Simulation summary

LAK ΔSCF on r2SCAN geometries predicts that an In atom (with a share of the trapped electrons; neighbours O at 2.06, 2.08 and 2.15 Å; nearest metal In at 2.77 Å; 2.06 Å from the defect) at an O vacancy holding one H (charge -1; as H on metal; the missing O was bonded to 2 In and 1 Zn; nearest metals In at 2.1 Å, In at 2.1 Å, Zn at 2.2 Å, Zn at 2.7 Å and Zn at 3.6 Å) in amorphous InGaZnO4 with a low mass density of 4.75 g cm⁻³ (remark: not checked against measurements; a learned potential made the glass; metals trap two of the electrons, and in HSE06 such forms are almost never as stable as charge +1; without the cell's charged background, about 0.2 eV higher per unit of positive charge) has a core-level In 3d binding-energy shift (relative to its element's mean in the defect-free film) of -0.09 eV.